Computed values

Cu2CdTiS2Se2 in Fmm2
functional: LDA
remark: doubtful: it includes the strain energy of another functional's geometry
E_form: -0.65 eV atom⁻¹

CsLiGeF6 in P312, -1.5% biaxial strain in the (0001) plane
functional: HISS
remark: without LO-TO splitting
highest phonon wavenumber at q = 0 (without LO–TO splitting): 641 cm^-1